First-principles data

Formula	Space group	Method	Remark	Energy of mixing from CsAgF3 and KAgF3 in the I4/mcm structure [meV/atom]
CsKAg2F6	I422	DFT-r2SCAN	doubtful: the cell and its end members may not have kept one structure	5.161